Formula; Symmetry; Method; Result
Hf3Zr3AlSb2; P-62m; r2SCAN; B0 117 GPa
C₁₉H₁₆N₂OS; No. 1; r2SCAN+rVV10; "N 2p electron count per atom (filled states) 3.5; occupied N 2p band centre relative to the VBM -4.87 eV; S 3p electron count per atom (filled states) 4.4; occupied S 3p band centre relative to the VBM -1.24 eV"
Ag3MnI2Cl6; C2/m; r2SCAN+U+rVV10; "Ag spin moment magnitude (with SOC) 0.15 μB; Mn spin moment magnitude (with SOC) 3.98 μB; I spin moment magnitude (with SOC) 0.22 μB; total spin magnetization with SOC 2.80 μB per formula unit"
Zr₂PtGa; No. 11; r2SCAN; "unscreened free-carrier plasma energy ħω_p 3.30 eV; unscreened plasma energy (minimum over polarisation directions) 2.71 eV; energy of the lowest-lying plasmon 15.71 eV; Q_LSP (−ε′/ε″) at 633 nm 0.05; solar absorptivity of the opaque material 44 %; luminous transmittance of a 10 nm thick film 28 %"